A C atom (bonded to 3 H and C; one of 2 alike) of intact adsorbed acetone on bare Cu(111) (coverage 1.14 per nm²) was studied in r²SCAN on r²SCAN+rVV10 geometries, where its Bader charge on C in the ground state equals -0.08 e, its net Bader charge of the core-ionized carbon atom, core-hole charge included equals -1.14 e, its change in adsorbate Bader electron population from the ground state to the core-hole state (overestimates electron transfer) equals 0.55 and its full span of initial-state C 1s XPS shifts within the set of like atoms (highest − lowest) equals 0.20 eV.
Within r²SCAN on r²SCAN+rVV10 geometries, a C atom (bonded to 2 H and 2 F) of intact adsorbed CH2F2 on amorphous Al₂O₃ bearing 7.2 OH groups per square nanometer (0.90 nm⁻² coverage) (remark: one small patch, and a learned potential made the glass; the surface is metastable, as it has a lower form) is found to have a Bader charge on C in the ground state of 1.02 e.
A C atom (in C6H5S; bonded to H and 2 C, and to Mo of the surface; C-C 1.43 to 1.44 Å, C-surface Mo 2.55 Å; one of 2 alike) of reacted PhSH (split into C6H5S (on Mo) and H (on Mo)) on clean (110) surface of molybdenum (0.89 nm⁻² coverage) was studied in r²SCAN on r²SCAN+rVV10 geometries (remark: other products may be lower), where its Bader charge on C in the ground state equals -0.18 e, its net Bader charge of the core-ionized carbon atom, core-hole charge included equals -1.25 e, its change in adsorbate Bader electron population from the ground state to the core-hole state (overestimates electron transfer) equals 0.85 and its full span of initial-state C 1s XPS shifts within the set of like atoms (highest − lowest) equals 0.05 eV.
Within r²SCAN on r²SCAN+rVV10 geometries, a C atom (bonded to H, O and 2 C) of intact adsorbed iPrOH on clean (111) surface of iridium (0.98 nm⁻² coverage) is found to have a Bader charge on C in the ground state of 0.42 e, a net Bader charge of the core-ionized carbon atom, core-hole charge included of -0.63 e and a change in adsorbate Bader electron population from the ground state to the core-hole state (overestimates electron transfer) of 0.38.
Within r²SCAN on r²SCAN+rVV10 geometries, a C atom (in C6H15O3Si; bonded to 3 H and C; one of 3 alike) of the adsorbed product of the step O-H* + Si(OEt)4 → O-Si(OEt)3* + EtOH on hydroxylated (1̄11) surface of monoclinic HfO₂ with 2.3 terminal and 2.3 bridging OH groups per nm² (0.76 nm⁻² coverage) (remark: the product may have lower forms) is found to have a Bader charge on C in the ground state of 0.05 e, a net Bader charge of the core-ionized carbon atom, core-hole charge included of -1.07 e, a change in adsorbate Bader electron population from the ground state to the core-hole state (overestimates electron transfer) of 0.10 and a full span of initial-state C 1s XPS shifts within the set of like atoms (highest − lowest) of 0.07 eV.
A C atom (in C6H16HfN2; bonded to 3 H and N; one of 2 alike) of the adsorbed product of the step O-H* + O-Hf(NEtMe)3* → (O)2Hf(NEtMe)2* + HNEtMe (earlier: Hf(NEtMe)4 binds at O-H and loses NEtMe as HNEtMe) on amorphous SiO₂ bearing 4.1 OH groups per square nanometer (0.69 nm⁻² coverage) was studied in r²SCAN on r²SCAN+rVV10 geometries (remark: one small patch, and a learned potential made the glass; the surface is metastable, as it has a lower form; the product may have lower forms), where its Bader charge on C in the ground state equals 0.39 e, its net Bader charge of the core-ionized carbon atom, core-hole charge included equals -0.75 e, its change in adsorbate Bader electron population from the ground state to the core-hole state (overestimates electron transfer) equals 0.09 and its full span of initial-state C 1s XPS shifts within the set of like atoms (highest − lowest) equals 0.17 eV.
Within r²SCAN on r²SCAN+rVV10 geometries, a C atom (bonded to 3 H and Al; one of 2 alike) of intact adsorbed AlMe2(OiPr) on AlN(0001) with 75% NH₂ and 25% NH₃ on the top-layer Al sites (1.00 nm⁻² coverage) (remark: the slab has an unscreened polarization field) is found to have a Bader charge on C in the ground state of -0.69 e, a net Bader charge of the core-ionized carbon atom, core-hole charge included of -1.34 e and a change in adsorbate Bader electron population from the ground state to the core-hole state (overestimates electron transfer) of 0.09.
A C atom (in C5H7O2; bonded to H and 2 C) of reacted acetylacetone (enol) (split into C5H7O2 (on Zr) and H (on O)) on OH-terminated m-ZrO₂(1̄11) (4.5 bridging OH nm⁻²) (0.75 nm⁻² coverage) was studied in r²SCAN on r²SCAN+rVV10 geometries (remark: other products may be lower), where its Bader charge on C in the ground state equals -0.01 e, its net Bader charge of the core-ionized carbon atom, core-hole charge included equals -1.24 e and its change in adsorbate Bader electron population from the ground state to the core-hole state (overestimates electron transfer) equals 0.17.